| formula | symmetry | system | method | remark | result |
|---|---|---|---|---|---|
| Co5Ag6Au | P3m1, #156 | - | PET-OMat-S (machine-learned potential) | - | min. optical phonon freq. at Γ (imag. as negative) 17.07 cm^-1 |
| Sb2FeGaO6 | R3, #146 | - | WC | doubtful: the k-points may have missed a band edge, or a crossing of bands | harmonic average of the effective mass of holes over crystal directions 2.057 mₑ |
| MgGeAs2 | Pna21, #33 | - | PET-OMat-S (machine-learned potential) | without LO-TO splitting | highest-frequency Γ mode without LO–TO splitting 282 cm^-1 |
| A15 V3Si | - | pressurized to 12 GPa | r2SCAN | doubtful | min. optical phonon freq. at Γ (imag. as negative) 94.39 cm^-1 |